Calculated properties

r2SCAN gives Si3C2Sn (P3m1) (+1.5% biaxial strain in the (0001) plane) a density of states within about 0.4 eV of the Fermi level of 0.096 states/eV per atom, an energy relative to the unstrained cell of 6.227 meV/atom and a mean in-plane stress, positive in tension of 4.188 GPa.
r2SCAN gives ZrTaAu8 (Cmmm) a formation energy of -0.2 eV per atom.
r2SCAN+D3(BJ) gives OSe2 (C2) an electron effective mass of 0.50 electron masses.
PBEsol predicts that VZr8 (I4/mmm) (remark: not the ground state; doubtful) has a formation energy of 0.1 eV per atom.
HSE06 predicts that BaHg4La2 (Immm) has a computed band gap of 0.0 eV.
SevenNet-l3i5 (machine-learned potential) gives Ag3Cu2NiSn2 (R3m) a volume of 17 Å³ per atom.
PBEsol+SOC predicts that AgAl4Ni (P3m1) (remark: doubtful) has a density of states within about 0.2 eV of the Fermi level of 0.326 states/eV per atom.
r2SCAN predicts that MnNi4PtRu2 (P4/mmm) (lattice fixed to that of MnFe2PtNi4) has a density of states within about 0.2 eV of the Fermi level of 1.175 states/eV per atom, a spin polarisation near the Fermi level of -17.13 % and a largest spin moment on one atom of 3.494 μB.
SOGGA predicts that BaF6Ir (R-3m) has a density of states within about 0.2 eV of the Fermi level of 0.925 states/eV per atom, a spin polarisation near the Fermi level of -97.89 % and a largest spin moment on one atom of 0.693 μB.
PBEsol gives LiO8P3 (C2/m) a formation energy of -2.2 eV per atom.
r2SCAN gives Hf3NiRh4 (P4/mmm) a formation energy of -0.8 eV per atom.
HSE06 predicts that Au3CoNi3 (Imm2) has a magnetic moment of 0.7 μB per atom.
PBEsol+DMFT gives CCuN2 (R-3m) (-4.5% strain along [0001], no Poisson relaxation) a largest lasting moment of a d shell in the paramagnet of 0.048 μB, a largest instantaneous moment of a d shell of 0.564 μB and a mass enhancement of the quasiparticles of 1.056.
B3PW91 gives C12H12N2Te2 (P-1) (at 3 GPa) a computed smallest direct gap of 2.407 eV.
PET-MAD-S 1.6 (machine-learned potential) predicts that CdSb2 (I4122) has an elastic constant C44 of 25.70 GPa and a Poisson's ratio (Hill average) of 0.268.
LDA gives BrCd2I11Pb4 (Pm) (lattice fixed to that of Sr2Pb4I11Br) a computed smallest direct gap of 1.600 eV.